According to hybrid DFT (HSE06), a hydrogen interstitial neighboring titanium on the hafnium site in HfO4Zr (Pc) (polar orthorhombic phase, Hf and Zr in alternate (001) planes, charge 0, spin 1/2, about C1 symmetry, nucleus: Zr with 7 O at 2.04 to 2.26 Å, 3.33 Å from the atom with the most spin) (remark: hardly checked against measurements for such a metal; the isotropic part lacks core polarization) has a ⁹¹Zr anisotropic hyperfine coupling constant b (A∥ = a + 2b) of 0.20 MHz.
At the optB88-vdW//rev-vdW-DF2 level, H2O2* → 2 OH* at an Ir(111) surface covered beforehand by 1.9 (EtCp) per square nanometre (A = 1.61 nm²) (remark: the same calculation in rev-vdW-DF2 missed its lab check on clean surfaces' barriers) shows an energy barrier for the surface reaction from the adsorbed initial state of 0.01 eV and an activation energy of the reverse reaction from the separately adsorbed products of 2.49 eV.
According to RPBE//rev-vdW-DF2, the N2O* → NO* + N* step on the (0001) facet of Ru precovered with 1.3 hfac per nm² (1.59 nm² cell, hfac: hexafluoroacetylacetonate) (remark: the clean surface's cell may differ in width) has a TS energy shift, covered minus clean surface, gas-referenced of 0.12 eV.
According to DFT (r2SCAN), V_O with added F near the a-SiO2/a-InGaZnO4 interface (5.6 Å into the a-SiO2 from interface 1) (remark: one site in one model; a lower state of another sort isn't counted; not checked against measurements) has a binding energy of F relative to a free F atom (positive if bound), Fermi level at the VBM of amorphous InGaZnO4 of 4.64 eV, a F binding energy with E_F at midgap of a-InGaZnO4 (free-atom reference, positive = bound) of 5.39 eV and a F binding energy with E_F at the conduction band edge of a-InGaZnO4 (free-atom reference, positive = bound) of 6.15 eV.
At the DFT (r2SCAN) level, CSi (F-43m) ([110] compression with full transverse and shear relaxation) shows an interatomic distance of the most elongated Si-C neighbor pair at 10% strain in compression of 1.870 angstrom and an interatomic distance of the most elongated Si-C neighbor pair at 12% strain in compression of 1.865 angstrom.
At the DD-r²SCAN + one-dimensional multiphonon theory with HSE06 coupling level, substitutional sulfur neighboring substitutional gold in diamond cubic Si (total spin moment of 2 μB in the +1 charge state and 1 μB in the 0 charge state) (remark: the spin is unsure; from an extrapolated curve; other routes probably dominate; depends on where the coupling is taken; such values missed their lab check badly, and real capture can be far faster) shows a direct multiphonon electron capture cross-section at room temperature, charge state +1 of 1.8e-21 cm².
According to DFT (r2SCAN), a Zn atom (bonded to 4 O; 2.39 Å from the defect) at an O vacancy holding one H (charge +1; as H on metal; the missing O was bonded to 1 Ga and 3 Zn; nearest metals Ga at 1.7 Å, Zn at 2.0 Å, Zn at 2.3 Å, Zn at 2.4 Å and Zn at 3.4 Å) in amorphous gallium zinc oxide with an atomic Ga:Zn ratio of 1:5 (remark: not checked against measurements; a learned potential made the glass; without the cell's charged background, about 0.2 eV higher per unit of positive charge; with the core hole its sign may differ) has a Zn 1s BE shift (initial state only) vs. mean Zn BE of the defect-free film of 0.45 eV and a change in the atom's initial-state Zn 1s binding energy on introducing the defect of 0.31 eV.
According to DFT (r2SCAN), an O atom (bonded to 4 Zn; 3.11 Å from the defect) at interstitial H (charge -1; as H on metal; nearest metals Zn at 1.6 Å, In at 2.2 Å, Zn at 2.4 Å, Zn at 3.1 Å and In at 3.3 Å) in amorphous indium zinc oxide with an atomic In:Zn ratio of 1:2 (remark: not checked against measurements; a learned potential made the glass; usually not the lowest form at this charge; without the cell's charged background, about 0.2 eV higher per unit of positive charge; with the core hole its sign may differ) has an O 1s BE shift (initial state only) vs. mean O BE of the defect-free film of 0.07 eV and a change in the atom's initial-state O 1s binding energy on introducing the defect of -0.09 eV.
At the harmonic transition-state theory on RPBE//rev-vdW-DF2 level, Si2H6 decomposition (Si2H6* → 2 SiH3*) on Co/Si-terminated CoSi(100) predosed with 3.4 CH2CHCH2 per nm² (A = 1.17 nm²) (remark: the layer rearranges into a higher form than its reference, and a lower one may exist; only an estimate, as no saddle converged) shows a log10 of the site-normalized backward rate constant in s⁻¹ at unit coverages, 300 °C of 3.6 and a log10 of the probability of reaction per impinging gas molecule at 300 °C, provided the layer does not block it of -16.2.
At the RPBE//rev-vdW-DF2 level, the reaction SiH4* → SiH3* + H* on Ru/Si-terminated CsCl-type RuSi(110) precovered with 13.4 O per nm² (A = 0.97 nm²) (remark: the layer has a lower arrangement that the search missed; the surface itself rearranges; counts from the reactant's rearranged layer; the top may be too high, as its layer is in a higher form than the reactant's; may include a further rebuilding of the surface; DFT didn't follow the whole path; an earlier saddle may be higher) shows an energy of the activated complex relative to the reactant in the gas phase of 1.12 eV.
At the LAK on r²SCAN geometries level, an In atom (neighbours O at 2.06, 2.10, 2.15, 2.17 and 2.29 Å; nearest metal Ga at 2.96 Å; 3.76 Å from the defect) at an O vacancy (charge +2; the missing O was bonded to 3 Ga; nearest metals Ga at 2.0 Å, Ga at 2.2 Å, Ga at 2.3 Å, Ga at 3.2 Å and In at 3.5 Å) in amorphous indium gallium oxide with an atomic In:Ga ratio of 1:1 (remark: such values missed their lab check, which had only other elements; a learned potential made the glass) shows a C_Q(¹¹⁵In) of 180 MHz and an asymmetry parameter η of the electric field gradient tensor of 0.89.
At the r²SCAN+rVV10 level, a Sn atom (bonded to 3 Cl, and to 2 O of the surface) of intact adsorbed SnCl4 on pristine α-Al2O3(0001) (adsorption density 0.73 nm⁻²) (remark: partly dissociated, with a bond stretched by over 18%; at best metastable, as a reacted form is lower) shows a d_min(Sn–Cl) of 2.35 angstrom, a maximum Sn–Cl bond length of 2.65 angstrom, a shortest Sn–O_surf bond distance of 2.12 angstrom, a maximum Sn–O bond distance to the substrate of 2.15 angstrom and a z coordinate relative to the highest non-hydrogen atom of the slab without adsorbate of 1.6 angstrom.